Simulation summary

[SevenNet-l3i5 (machine-learned potential)] ScY2GaN4 in R-3m: E_f = -1.31 eV per atom
[PET-OMat-S (machine-learned potential)] monoclinic BCHf2NZr in Pm, No. 6, superlattice period 1 + 1: E_f = -1.15 eV per atom
[r2SCAN] tetragonal Co3Mo2Pt3 in P-4m2, No. 115 (remark: doubtful: it includes the strain energy of another functional's geometry): E_f = -0.03 eV per atom
[MS2] hexagonal MoS4W in P-6m2, No. 187 (remark: doubtful: it includes the strain energy of another functional's geometry): E_f = -0.88 eV per atom
[LDA] Ga4P3N in Amm2: E_f = -0.33 eV per atom
[PBEsol] monoclinic Al2CoCu in P2_1, No. 4: E_f = -0.39 eV per atom
[PBEsol] monoclinic Cd3S2Se2Zn in Pm, No. 6 (remark: doubtful: it includes the strain energy of another functional's geometry): E_f = -0.61 eV per atom
[PBE+D4] rhombohedral Hg2SSe2TeZn2 in R3m, No. 160, superlattice period 2 + 2 (remark: doubtful: it includes the strain energy of another functional's geometry): E_f = -0.35 eV per atom
[MACE-MPA-0 (machine-learned potential)] tetragonal MgGeAs2 (magnesium germanium arsenide) in I-42d, No. 122: E_f = -0.27 eV per atom
[TPSS] monoclinic S2SeSn4Te in Pm, No. 6 (remark: doubtful: it includes the strain energy of another functional's geometry): E_f = -0.43 eV per atom
[PBE] orthorhombic GePbSi2Ti4 in Pmmm, No. 47, superlattice period 2 + 2 (remark: doubtful: the cells may differ in a second way, such as a distortion that only some of them made, so their differences needn't come from the stated change): E_f = -0.26 eV per atom
[SevenNet-l3i5 (machine-learned potential)] HfGeO4 in Cmmm: E_f = -2.52 eV per atom